Simulation summary

AlRhRuSi (F-43m)
functional: r²SCAN
electrons per atom (filled shells, Ru 4d): 7.7
band centre from the Fermi level (filled shells, Ru 4d): -3.54 eV
electrons per atom (filled shells, Rh 4d): 8.4
band centre from the Fermi level (filled shells, Rh 4d): -4.26 eV
electrons per atom (filled shells, Al 3p): 2.0
band centre from the Fermi level (filled shells, Al 3p): -5.58 eV